{"compound": "monoclinic HfO2", "space_group": "P21/c", "system": "vacancy of Hf next to a vacancy of O, charge -3, spin 1/2, on the O site with 3 Hf at a mean 2.08 Å, about C1 symmetry, nucleus: Hf with 6 O at 2.04 to 2.24 Å, 3.38 Å from the atom with the most spin", "method": "DD-PBE0 on HSE06 geometries", "remark": "hardly checked against measurements for such a metal; the orbital term is left out, and may be large; the isotropic part lacks core polarization", "¹⁷⁷Hf isotropic hyperfine parameter a_iso [MHz]": 152, "¹⁷⁷Hf anisotropic hyperfine parameter b (A∥ = a + 2b) [MHz]": 11.6}